First-principles data

Task: estimate the rev-vdW-DF2 result for an ordered monolayer of the thiol C11H24S (R-SH → RS* + ½ H2, R = undecyl) on clean Al(111) single-crystal surface (packing density 4.84 molecules/nm², 1 per supercell) (remark: this kind of calculation missed its lab check; such tilts were far too large).
Answer: inclination of the molecular tails to the surface normal 34 deg

Task: estimate the rev-vdW-DF2 result for an ordered monolayer of the phosphonic acid C11H23O3P (R-PO(OH)2 → RPO3H* + H*, R = undec-10-enyl, H* on a surface anion) on pristine (110) surface of rutile TiO2 (packing density 2.61 molecules/nm², 1 per supercell) (remark: this kind of calculation missed its lab check; sensitive to the slab's thickness; such tilts were far too large).
Answer: inclination of the molecular tails to the surface normal 63 deg